{"formula": "cubic Cu3ZnO4", "sg": "Pm-3m", "xc": "vdW-DF-C09", "remark": "doubtful: the cell and its end members may not have kept one structure", "E_mix (ref. ZnO and CuO, both Fm-3m) [meV/atom]": -0.886}